HSE06 predicts that B on Si's site with added H near the interface of pseudomorphic Si0.75Ge0.25 on Si(001) (3.4 Å into the Si from interface 1) (remark: one site in one model; one charge is only metastable; the passivant doesn't stay bonded at the defect; this method missed its lab check) has a (0/-1) charge transition level above the VBM of Si0.75Ge0.25 of 1.68 eV and a (0/-2) charge transition level above the VBM of Si0.75Ge0.25 of 1.07 eV.

HSE06 gives a Si vacancy near the interface of SiO2 on Si0.75Ge0.25(110) strained to Si (0.8 Å into the Si0.75Ge0.25 from interface 2, at a site bonded to 1 O + 3 Si) (remark: one site in one model; includes a wider rearrangement of the stack; not converged with the cell's size; this method missed its lab check) a (0/-1) charge transition level above the VBM of Si0.75Ge0.25 of 0.90 eV, a (0/-1) charge transition level below the CBM of Si0.75Ge0.25 of -0.01 eV, an E(0/-1) − E_V, with E_V of amorphous SiO2 of 4.77 eV and a trap level (0/-1) below E_C of a-SiO2 of 2.70 eV.